α-cristobalite SiO2(101) surface with 4.9 single silanol groups per nm², band of the O-H stretch of hydrogen-bonded OH bonded to Si (the higher in wavenumber of 2 such; one mode per cell) at the reacting site after the step O-H* + SiMe3(NEt2) → O-SiMe2(NEt2)* + CH4, 1.6 nm² supercell | r2SCAN+rVV10 (remark: such values missed their lab check in r2SCAN+rVV10; the product may have lower forms) | harmonic vibrational frequency: 3560 cm⁻¹ | harmonic frequency with H replaced by D: 2595 cm⁻¹